Calculated properties

HfFeGe (I4/mmm) by GGA-PBEsol => electronic density of states near the Fermi level (within about 0.2 eV) 0.650 states/eV per atom, spin polarization around the Fermi energy -15.34 %, highest spin magnetic moment among all atomic sites 1.539 Bohr magnetons
Sn3Ni2 (#167) by MACE-MPA-0 (machine-learned potential) => lowest optical phonon frequency at Γ (imaginary shown as negative) 40.59 cm^-1